First-principles data

At the LDA level, Au3AgIn (space group #156) (+1% biaxial strain in the (0001) plane) shows an a-axis lattice constant of 4.521 Å, a c of 5.506 Å, a D_calc of 13.87 g/cm^3, a ⟨dNN⟩ of 2.700 Å, a shortest bond length from Au to its first coordination sphere of 2.670 Å and a maximum first-shell Au–neighbour separation r_max of 3.171 Å.
At the RPBE level, Mn3Sn (space group P63/mmc) (spins ferromagnetic) shows a magnetic moment of 1.3 Bohr magnetons per atom.
At the PET-OMAD-S (machine-learned potential) level, TiO2 (space group #62) (-1% biaxial strain in the (010) plane) shows an elastic strain energy of 0.201 meV per atom and an avg. in-plane stress (+ = tension) of -0.264 GPa.
According to PET-OMat-S (machine-learned potential), IrCoNiAl (space group #216) has a cell volume per atom of 12 Å3/atom.
According to r2SCAN+D3(BJ), ordered Sc0.5In0.5N (space group #5) has a me* of 0.23 mₑ.
At the r2SCAN level, TaN (space group #194) (remark: without LO-TO splitting) shows a maximum zone-center phonon frequency (no LO-TO splitting) of 680 cm⁻¹.
According to PBE, NiCuAl4 (space group #123) has a D_calc of 4.034 g/cm^3, a ⟨dNN⟩ of 2.475 Å, an a-axis lattice constant of 4.130 Å, a c of 5.555 Å and an avg. NN distance at the Ni site (10 neighbors) of 2.530 Å.
According to MACE-MPA-0 (machine-learned potential), Ti4Co7Al6 (space group #229) has a polycrystalline P-wave velocity of 6.448 km s⁻¹, a transverse elastic wave velocity in the polycrystal of 3.171 km s⁻¹ and a Debye temperature derived from elastic moduli of 445.7 K.
According to PBE, Ag2Cu3NiSn2 (space group #6) has an a-axis lattice constant of 4.857 Å, a lattice parameter b of 4.466 Å, a c of 5.884 Å, a D_calc of 9.140 g/cm^3, a ⟨dNN⟩ of 2.694 Å and a conventional unit cell angle β of 90.02 deg.
At the SevenNet-0 (machine-learned potential) level, ordered Ni2Si0.25Ge0.75 (space group #187) shows a formation energy from the elements of -0.3 eV/atom.
According to rigid-ion Morse (force field), Ca3ZnO4 (space group #166) has an arithmetic mean of the Voigt and Reuss shear moduli of 53.60 GPa, a Hill Young's modulus EH of 141.1 GPa, a relative energy vs. the Imm2 polymorph of -164.8 meV per atom, a ν_VRH of 0.316, a polycrystalline P-wave velocity of 6.917 km s⁻¹ and a transverse elastic wave velocity in the polycrystal of 3.589 km s⁻¹.
At the PBEsol level, In5Ga2NAs6 (space group #160) shows a cell volume per atom of 25 Å3/atom.
At the PBE level, ordered Mg0.8Zn0.2S (space group #87) shows a bulk modulus of 77 GPa.
According to PBE, Li2TaNbO6 (space group #148) (-1.5% uniaxial strain along [1-100]) (remark: doubtful) has a hole effective mass (harmonic mean over directions) of 1.761 mₑ.
According to PET-MAD-S 1.6 (machine-learned potential), In2GaNSb2 (space group #156) has a bulk modulus of 57 GPa.
According to PBE, CsAlBrF2 (space group #44) has a theoretical lowest direct band-gap energy E_dir of 2.966 eV.
According to PBE, Hf3NbSe8 (space group #221) (at 4.5 GPa) (remark: doubtful: the average over energy may be far from the value at the Fermi level itself, and can even change the other way) has a density of states within about 0.4 eV of the Fermi energy of 0.573 states/eV per atom.
At the PBEsol level, CdMnSeTe (space group #8) (+0.75% uniaxial strain along [100]) shows a maximum first-shell Cd–neighbour separation r_max of 2.807 Å and an average strain perpendicular to the loading direction of -0.258 %.
At the PBEsol level, InGa3Al2N6 (space group #8) (-3% biaxial strain in the (010) plane) shows a me* of 0.21 mₑ.
According to PBEsol, Zr3TiPt4Si4 (space group #6) (+1% biaxial strain in the (001) plane) (remark: doubtful: the average over energy may be far from the value at the Fermi level itself, and can even change the other way) has a density of states within about 0.4 eV of the Fermi energy of 0.349 states/eV per atom.
At the PBEsol level, a sheet of SnSeS (+0.75% biaxial strain in its plane) shows a conduction band minimum below the vacuum level of 5.5 eV.
According to r2SCAN, Sn2Ge3S2Te3 (space group #8) (-0.8% uniaxial strain along [010]) has an elastic strain energy of 0.330 meV per atom and a stress along the uniaxial loading direction (positive for tension) of -0.450 GPa.
According to r2SCAN+D3(BJ)+SOC, Ga4TeSeS2 (space group #156) has a formation energy from the elements of -0.6 eV/atom.
At the PBEsol level, Ge2ZrSnO6 (space group #160) shows an a-axis lattice constant of 5.735 Å, a c of 14.60 Å, a D_calc of 5.404 g/cm^3, a ⟨dNN⟩ of 2.003 Å, a shortest bond length from O to its first coordination sphere of 1.996 Å and a maximum first-shell O–neighbour separation r_max of 2.187 Å.
At the PBE level, ordered ZrS0.5Se1.5 (space group #164) (remark: doubtful) shows a density of states within about 0.4 eV of the Fermi energy of 0.270 states/eV per atom.
At the r2SCAN level, TiSi3O8 (space group #71) shows a formation energy from the elements of -2.9 eV/atom.
According to r2SCAN, Pb2AlNbO6 (space group #123) has a formation energy from the elements of -2.3 eV/atom.
At the PET-OMat-S (machine-learned potential) level, Ti2AlC MAX phase (space group #194) shows a lowest zone-center optical phonon frequency (negative if imaginary) of 92.76 cm⁻¹.
According to PBE, Ag11CuSn4 (space group #6) (-1% biaxial strain in the (001) plane) has a maximum first-shell Ag–neighbour separation r_max of 3.176 Å and a strain perpendicular to the (001) plane of 1.256 %.
At the r2SCAN level, ordered Sn0.0625Si0.25Ge0.6875 (space group #6) (+2% biaxial strain in the (010) plane, other dimensions held) shows an elastic strain energy of 9.795 meV per atom and an avg. in-plane stress (+ = tension) of 3.498 GPa.
According to PBE, Ag3Bi2SbS6 (space group #164) (at 6 GPa) has a cell volume per atom of 20 Å3/atom.
At the RPBE level, rock-salt SiC (space group Fm-3m) (remark: doubtful: it includes the strain energy of another functional's geometry) shows a relative energy vs. the P63mc polymorph of 753.2 meV per atom.